Computed values

Within B1WC, BaSrLaTaO6 in Cm is found to have a computed Eg of 5.06 eV.